SevenNet-l3i5 (machine-learned potential) predicts that ScAl$_{6}$BP$_{8}$ (P3m1, No. 156) has a lowest optical phonon at the zone centre (negative if imaginary) of 21.64 cm⁻¹.

optB88-vdW gives Ti$_{6}$NbAl$_{5}$ (Cmmm, No. 65) ((010) biaxial strain, ε = +2.4%) a density of states within about 0.4 eV of the Fermi level of 0.924 states/eV per atom.

rev-vdW-DF2+SOC predicts that VPt2S6 (P-3m1) has a density of states within about 0.2 eV of the Fermi level of 0.290 states/eV per atom, a largest spin moment on one atom of 1.206 μB and a largest orbital moment on one atom, in size of 0.024 μB.

DFT (PBEsol) predicts that ZrPt5Co2 (I4/mmm) (remark: without LO-TO splitting) has a highest zone-center phonon of 241 cm-1.

Stillinger-Weber (force field) predicts that CdHg$_{3}$S$_{4}$ (Pmm2, No. 25) has an energy relative to the I-42m order of 0.008 meV/atom.

DFT (PBEsol) gives Cd3SeTe2 (P-3m1) a bulk modulus of 61 GPa.

DFT (r2SCAN) gives SbGa$_{3}$Se$_{4}$Te$_{2}$ (Cm, No. 8) a shortest distance from Ga to its first shell of neighbours of 2.377 Å and a longest distance from Ga to its first shell of neighbours of 2.671 Å.

HSEsol gives AgAlTiS$_{4}$ (C2, No. 5) a calculated band gap of 2.0 eV.

optB86b-vdW gives LuCu6Se8 (Fm-3m) (remark: doubtful: it includes the strain energy of another functional's geometry) a formation energy of -0.2 eV/atom.

DFT (PBEsol) predicts that Sr2In6Si (P-3m1) has a volume of 26 Å³/atom.

PET-OMat-S (machine-learned potential) gives WPd$_{3}$ (Pm$\bar{3}$m, No. 221) a volume of 15 Å³/atom.

DFT (PBEsol) predicts that Be2Cd3Se2Te3 (R3m) has a volume of 27 Å³/atom.

PBEsol+DMFT predicts that CrCoGe (P$\bar{6}$2m, No. 189) has a calculated band gap of 0.0 eV.

DFT (r2SCAN) predicts that CsK$_{2}$RhO$_{2}$ (I4/mmm, No. 139) has a magnetic moment of 0.3 μB/atom.

DFT (PBEsol) gives C$_{3}$H$_{12}$AlN (R3m, No. 160) (cell parameters taken from C$_{3}$H$_{12}$GaN) an electron effective mass of 1.66 m_e.

DFT (PBEsol) predicts that TbMnSb$_{2}$ (P4/nmm, No. 129) has a magnetic moment of 1.4 μB/atom.